* CH<sub>3</sub>CH<sub>2</sub>OH* → CH<sub>2</sub>CH<sub>2</sub>OH* + H* on Mo(110) already carrying 10.7 × 10¹⁴ O adatoms/cm², simulation cell of 1.12 nm² in the surface plane: harmonic transition-state theory on optB88-vdW//rev-vdW-DF2 (remark: the same calculation in rev-vdW-DF2 missed its lab check on clean surfaces' barriers; the layer rearranges into a lower form than its reference; the layer has a lower arrangement that the search missed; the layer rearranges into a higher form than its reference, and a lower one may exist) log10 of the backward rate constant in s⁻¹ (300 °C, per site at unit coverages) 4.7
* the reaction SiH3N(C(CH3)(NCH3))(CH3)* → SiH2N(C(CH3)(NCH3))(CH3)* + H* on Co/Si-terminated CoSi2(110): harmonic transition-state theory on RPBE//rev-vdW-DF2 (remark: it probably has a faster way to split) log10 of the backward rate constant in s⁻¹ (300 °C, per site at unit coverages) 0.6, log10 of the reaction probability per collision from the gas (300 °C) -14.7
* the reaction Mo(NH3)(CO)6* → Mo(CO)6* + NH3* on Mo/N-terminated β-Mo2N(001): harmonic transition-state theory on r2SCAN+rVV10//rev-vdW-DF2 (remark: the same calculation in rev-vdW-DF2 missed its lab check on barriers; the program warned about an electronic state; only an estimate, as no saddle converged) log10 of the backward rate constant in s⁻¹ (300 °C, per site at unit coverages) -9.7
* elementary step Pt(cyclo[C(CH<sub>2</sub>)CHCHCHCH])(CH<sub>3</sub>)<sub>3</sub>(ads) → Pt(CH<sub>3</sub>)<sub>3</sub>(ads) + cyclo[C(CH<sub>2</sub>)CHCHCHCH](ads) on the Pt(111) surface: harmonic transition-state theory on rev-vdW-DF2 (remark: this method missed its lab check on barriers) log10 of the backward rate constant in s⁻¹ (300 °C, per site at unit coverages) -0.4
* step in which adsorbed Al(C2H5)3 and adsorbed RuF5 react to give adsorbed Al(C2H5)3F and adsorbed RuF4 on Al/Ru-terminated RuAl(110): harmonic transition-state theory on optB88-vdW//rev-vdW-DF2 (remark: the same calculation in rev-vdW-DF2 missed its lab check on barriers; a bond is so stretched that an adsorbate may be little more than its pieces; further bonds break past the saddle) log10 of the backward rate constant in s⁻¹ (300 °C, per site at unit coverages) -3.0
* decomposition of CHCHC* to CHC* + CH* on Si-covered Ru/Si-terminated RuSi(110) (CsCl structure type) at 14.4 Si/nm², simulation cell of 0.97 nm² in the surface plane: harmonic transition-state theory on r2SCAN+rVV10//rev-vdW-DF2 (remark: the same calculation in rev-vdW-DF2 missed its lab check on clean surfaces' barriers; the surface itself rearranges; an adsorbed state may be short-lived; the barrier may be far too high, as the path may not begin at the reactant's lowest pose; the products may have a lower form, or attract) log10 of the backward rate constant in s⁻¹ (300 °C, per site at unit coverages) -4.7
* elementary step SiHI<sub>2</sub>* → SiI<sub>2</sub>* + H* on the Si termination of Mo<sub>3</sub>Si(110) at 4.4 nm⁻² Cl precoverage, simulation cell of 1.35 nm² in the surface plane: harmonic transition-state theory on r2SCAN+rVV10//rev-vdW-DF2 (remark: the same calculation in rev-vdW-DF2 missed its lab check on clean surfaces' barriers) log10 of the backward rate constant in s⁻¹ (300 °C, per site at unit coverages) 11.6
* SiH<sub>3</sub>Cl* dissociation into SiH<sub>3</sub>* and Cl* on the Si-terminated (112) surface of tetragonal WSi<sub>2</sub> with 12.9 preadsorbed O atoms per nm², simulation cell of 1.24 nm² in the surface plane: harmonic transition-state theory on optB88-vdW//rev-vdW-DF2 (remark: the same calculation in rev-vdW-DF2 missed its lab check on clean surfaces' barriers; the surface itself rearranges; may include a further rebuilding of the surface) log10 of the backward rate constant in s⁻¹ (300 °C, per site at unit coverages) -5.3, log10 of the reaction probability per collision from the gas (300 °C, if the layer doesn't block it) -12.8
* reaction Ru(chd)(CO)3* → Ru(cyclo[CH2CHCHCHCHCH])(CO)3* + H* on Ru(10-15), chd: 1,3-cyclohexadiene: harmonic transition-state theory on r2SCAN+rVV10//rev-vdW-DF2 (remark: the same calculation in rev-vdW-DF2 missed its lab check on barriers; an adsorbate's ring lies on the surface, and has nearly left its metal; the barrier may be far too high, as the path may not begin at the reactant's lowest pose; it probably has a faster way to split) log10 of the backward rate constant in s⁻¹ (300 °C, per site at unit coverages) -6.1
* Langmuir–Hinshelwood step Al(CH<sub>3</sub>)<sub>3</sub>F* + WF<sub>5</sub>* → Al(CH<sub>3</sub>)<sub>2</sub>F* + W(CH<sub>3</sub>)F<sub>5</sub>* on W(110): harmonic transition-state theory on r2SCAN+rVV10//rev-vdW-DF2 (remark: the same calculation in rev-vdW-DF2 missed its lab check on barriers; a bond is so stretched that an adsorbate may be little more than its pieces; a lower path, on which other bonds change too, may exist; the path's real top is probably higher; only an estimate, as no saddle converged; further bonds break past the saddle) log10 of the backward rate constant in s⁻¹ (300 °C, per site at unit coverages) 7.9
* bond-breaking step CH<sub>3</sub>OH* → CH<sub>2</sub>OH* + hydrogen adatom on rhodium (211) with a preadsorbed CH<sub>2</sub>CHCH<sub>2</sub> density of 2.8 nm⁻², simulation cell of 1.07 nm² in the surface plane: harmonic transition-state theory on RPBE//rev-vdW-DF2 log10 of the backward rate constant in s⁻¹ (300 °C, per site at unit coverages) 7.0
* reaction Cu(acac)* → Cu(CH3C(O)CHC(CH2)O)* + H* on Al/Cu-terminated θ-CuAl2(101), acac: acetylacetonate: harmonic transition-state theory on optB88-vdW//rev-vdW-DF2 (remark: the same calculation in rev-vdW-DF2 missed its lab check on barriers; a lower minimum than the products' lies just after the saddle) log10 of the backward rate constant in s⁻¹ (300 °C, per site at unit coverages) 5.4